Formula; Space group; Case; measured; Functional; Result
rocksalt PbTe; -; -; band gap = 0.31 eV (cubic, 298 K); DFT-PBEsol; calculated bandgap 0.7 eV
γ′-Ni3Al; Pm-3m; +0.8% uniaxial strain along [001]; -; DFT-PBEsol; volume per atom 11 A^3/atom